Simulation summary

Te-doped 2H-MoS2 (P63/mmc, 6.25% of S sites substituted, 2.3×10²¹ cm⁻³), bulk, neutral dopants in a periodic supercell, pristine r2SCAN+rVV10 lattice constants, 3m site symmetry by r2SCAN+rVV10 (remark: not checked against measurements) → mean NN distance dNN of Te 2.687 Å, off-centre displacement of tellurium 0.29 Å, average bond length of the replaced host atom before doping 2.405 Å